Formula  Space group  Theory  Result
KNa2GdBr6  R3  r2SCAN+rVV10  unsigned quadrupole coupling constant (QCC) of Gd 16.9 MHz; highest ν_NQR(Gd) 8.43 MHz
CaNiMoO(PO4)2  Pnma  r2SCAN+U  unsigned quadrupole coupling constant (QCC) of Ni 4.82 MHz; highest ν_NQR(Ni) 2.70 MHz; zz component of the Mo electric-field-gradient tensor in its principal axis system -9.37 ×10²¹ V/m²; ηQ(Mo) 0.87; unsigned quadrupole coupling constant (QCC) of Mo 4.99 MHz; highest ν_NQR(Mo) 1.35 MHz